Simulation summary

Q: What does DFT-HSE06 give for trigonal Y3C2 in P-3m1?
A: The calculated Eg is 0.0 eV.

Q: What does DFT-PBEsol give for hexagonal Ba3Sr in P-6m2?
A: The calculated Eg is 0.0 eV.

Q: What does HISS give for Ag5Al in Cmmm?
A: The calculated Eg is 0.0 eV.

Task: estimate the HSE06+D3(BJ) result for monoclinic SbNS in P21/c.
Answer: calculated Eg 1.8 eV

Q: What does HSE12 give for the (100) surface of CaLa2Ru in C2/m (6.3 Å film) (remark: doubtful)?
A: The calculated Eg is 0.2 eV.

Task: estimate the DFT-HSE06 result for the (010) surface of Mg3SSe2 in Immm (10.7 Å film).
Answer: calculated Eg 3.0 eV

Q: What does DFT-PBEsol give for the (010) surface of Ni2AuAgSn4 in C2/m (8.2 Å film)?
A: The calculated Eg is 0.0 eV.

Task: estimate the HSE06+D3(BJ) result for an isolated sheet of trigonal ZrCl in P-3m1 (number of layers: 2).
Answer: calculated Eg 0.0 eV

Q: What does HSE12s give for monoclinic Ta4W3Mo4 in C2/m?
A: The calculated Eg is 0.0 eV.

Q: What does DFT (LDA) give for a (110) slab of KNa2P (thickness: approx. 8 Å, indexing: ordered cell, substitution: Ag for outermost Na)?
A: The calculated Eg is 0.0 eV.

Task: estimate the DFT-PBEsol result for the rhombohedral VB3 (11-20) surface in R-3m (slab thickness = 5.8 Å).
Answer: calculated Eg 0.0 eV

Task: estimate the DFT-HSE06 result for orthorhombic Cu5Zn6 in Immm.
Answer: calculated Eg 0.0 eV

Q: What does DFT-HSE06 give for cubic Ni4SnSiO8 in F-43m?
A: The calculated Eg is 3.4 eV.

Q: What does DFT-HSE06 give for trigonal MgZn3Se3Te in P3m1?
A: The calculated Eg is 1.5 eV.

Q: What does PBEsol+DMFT give for Sc3CoCu2 in P4/mmm?
A: The calculated Eg is 0.0 eV.

Q: What does rev-vdW-DF2 give for the rhombohedral Y4Ag2ZnAl (10-10) surface in R-3m (slab thickness = 4.4 Å)?
A: The calculated Eg is 0.0 eV.

Task: estimate the DFT-PBEsol result for monoclinic CdMg2Zn2O5 in C2.
Answer: calculated Eg 1.2 eV

Task: estimate the vdW-DF-cx result for the trigonal Cd2SSe (11-20) surface in P3m1 (slab thickness = 8.4 Å).
Answer: calculated Eg 1.7 eV

Task: estimate the DFT-HSE06 result for the orthorhombic Rb2AgTaS4 (010) surface in Fddd (slab thickness = 6.8 Å).
Answer: calculated Eg 3.3 eV

Q: What does DFT-HSE06 give for Hf3TaNi2 in Fmm2?
A: The calculated Eg is 0.0 eV.

Task: estimate the HISS result for Sc6Zn2Cd3Si in Amm2.
Answer: calculated Eg 0.0 eV

Task: estimate the HSEsol result for the monoclinic KNO2 (010) surface in P21/c (slab thickness = 9.5 Å).
Answer: calculated Eg 4.2 eV

Task: estimate the HSE03 result for RhPSe in P213.
Answer: calculated Eg 1.7 eV

Task: estimate the DFT-PBEsol result for monoclinic LiTlZnSe2 in C2/m.
Answer: calculated Eg 1.3 eV

Q: What does DFT-HSE06 give for the orthorhombic Zr2Sn (100) surface in Pnma (slab thickness = 8.9 Å)?
A: The calculated Eg is 0.0 eV.

Task: estimate the DFT-HSE06 result for the tetragonal YRhPO (101) surface in P4/nmm (slab thickness = 10.5 Å).
Answer: calculated Eg 0.0 eV

Q: What does DFT-HSE06 give for hexagonal LuPdPb in P-62m?
A: The calculated Eg is 0.0 eV.

Q: What does DFT-HSE06 give for the tetragonal AgAl3 (100) surface in P4/nmm (slab thickness = 5.7 Å)?
A: The calculated Eg is 0.0 eV.

Task: estimate the r²SCAN+SOC result for RhAgAuZn3 in I4/mmm.
Answer: calculated Eg 0.0 eV

Task: estimate the DFT-r2SCAN result for monoclinic Ti2VC2 in C2/m.
Answer: calculated Eg 0.0 eV

Q: What does HSEsol give for the tetragonal MnCo3Ga4 (110) surface in P4/mmm (slab thickness = 5.9 Å)?
A: The calculated Eg is 0.0 eV.

Task: estimate the r²SCAN+rVV10 result for hexagonal Zr2Co3Al in P63/mmc.
Answer: calculated Eg 0.0 eV